DFT results

CuAuSi (F-43m, No. 216), (110) surface, 6.1 Å film by r2SCAN -> surface energy per unit area 1.0 J/m^2
PdAsS (P2_13, No. 198), (001) surface, 8.9 Å film by MACE-MPA-0 (machine-learned potential) -> surface energy per unit area 0.5 J/m^2
LaBa4O5 (I4, No. 79), (100) surface, 8.5 Å film by WC (remark: doubtful: it includes the strain energy of another functional's geometry) -> surface energy per unit area 0.9 J/m^2
ordered Mg0.5Zn0.5S (Pnma, No. 62), (100) surface, 9.4 Å film by r2SCAN+D3(BJ) -> surface energy per unit area 0.6 J/m^2
Al3LaO6 (C2/c, No. 15), (001) surface, 5.4 Å film by MACE-MPA-0 (machine-learned potential) -> surface energy per unit area 1.2 J/m^2
Al6Co5Ru (Cmmm, No. 65), (010) surface, 6.0 Å film by r2SCAN -> surface energy per unit area 2.6 J/m^2
Fe8Si (I4/mmm), (110) surface, 10.3 Å film by r2SCAN (remark: doubtful: it includes the strain energy of another functional's geometry) -> surface energy per unit area 0.4 J/m^2
Sn3HgSbAs (P2_1/m, No. 11), (100) surface, 8.7 Å film by r2SCAN+SOC (remark: doubtful: it includes the strain energy of another functional's geometry) -> surface energy per unit area 0.3 J/m^2
NiCo2PdGe2 (P3m1, No. 156), (11-20) surface, 4.0 Å film by PBEsol+SOC -> surface energy per unit area 1.7 J/m^2
SnPt2Y (P6_3/mmc, No. 194), (10-10) surface, 7.8 Å film by r2SCAN+rVV10+SOC (remark: doubtful: it includes the strain energy of another functional's geometry) -> surface energy per unit area 2.0 J/m^2
Hf2GaC (R-3m), (11-20) surface, 8.1 Å film by PET-MAD-S 1.6 (machine-learned potential) -> surface energy per unit area 2.5 J/m^2
W4B3 (C2/m, No. 12), (010) surface, 7.7 Å film by PET-OMat-S (machine-learned potential) -> surface energy per unit area 3.4 J/m^2
GaZr2Y (Cmcm, No. 63), (010) surface, 10.3 Å film by rMS-RPBEl (remark: doubtful: it includes the strain energy of another functional's geometry) -> surface energy per unit area 0.8 J/m^2
Al2GaNi4Y (R-3m, No. 166), (10-10) surface, 3.5 Å film by HSE06 (remark: doubtful: it includes the strain energy of another functional's geometry) -> surface energy per unit area 1.8 J/m^2
Sn2NiPd (P-3m1, No. 164), (10-10) surface, 13.9 Å film by AM05 (remark: doubtful: it includes the strain energy of another functional's geometry) -> surface energy per unit area 1.2 J/m^2
PdPtHfMg (F-43m, No. 216), (110) surface, 4.6 Å film by PBEsol -> surface energy per unit area 1.5 J/m^2
SnSc5Te5 (C2/m, No. 12), (100) surface, 12.2 Å film by r2SCAN -> surface energy per unit area 1.0 J/m^2
TaHfVC3 (I4mm, No. 107), (110) surface, 4.4 Å film by SevenNet-l3i5 (machine-learned potential) -> surface energy per unit area 1.6 J/m^2
RhTa (Pmma, No. 51), (100) surface, 6.8 Å film by WC (remark: doubtful: it includes the strain energy of another functional's geometry) -> surface energy per unit area 2.6 J/m^2
SrCuGaN (P4/nmm), (100) surface, 11.2 Å film by PBEsol -> surface energy per unit area 1.0 J/m^2
Al2Ni2Sc (P4/nmm, No. 129), (100) surface, 3.8 Å film by HSE12s (remark: doubtful: it includes the strain energy of another functional's geometry) -> surface energy per unit area 1.6 J/m^2
ZrNiAuAl (P-3m1), (10-10) surface, 11.0 Å film by EAM (force field) -> surface energy per unit area 1.5 J/m^2
Au8Ag3Ga2 (Cmmm), (110) surface, 13.9 Å film by r2SCAN -> surface energy per unit area 0.8 J/m^2
NiCoAs (F-43m, No. 216), (110) surface, 3.8 Å film by vdW-DF3-opt1 (remark: doubtful: it includes the strain energy of another functional's geometry) -> surface energy per unit area 1.6 J/m^2
AuPt2Hf (P4/mmm, No. 123), (110) surface, 4.9 Å film by PBEsol -> surface energy per unit area 1.5 J/m^2
RuNb3 (Immm, No. 71), (100) surface, 9.6 Å film by r2SCAN -> surface energy per unit area 2.9 J/m^2
K2AgVS4 (Fddd), (010) surface, 9.6 Å film by PET-MAD-S 1.6+D3(BJ) (machine-learned potential) -> surface energy per unit area 0.4 J/m^2
Ru2Mo (P6_3/mmc, No. 194), (0001) surface, 19.6 Å film by LDA -> surface energy per unit area 2.6 J/m^2
Ra2GeO4 (I4/mmm, No. 139), (001) surface, 13.3 Å film by r2SCAN+D3(BJ) -> surface energy per unit area 0.4 J/m^2
CuRuNb (I4mm, No. 107), (110) surface, 4.6 Å film by HSE06 (remark: doubtful: it includes the strain energy of another functional's geometry) -> surface energy per unit area 2.2 J/m^2
AuNb (P4/mmm, No. 123), (110) surface, 8.0 Å film by mBEEF (remark: doubtful: it includes the strain energy of another functional's geometry) -> surface energy per unit area 1.8 J/m^2
YBiO4 (P2/c), (001) surface, 5.4 Å film by HISS (remark: doubtful: it includes the strain energy of another functional's geometry) -> surface energy per unit area 1.0 J/m^2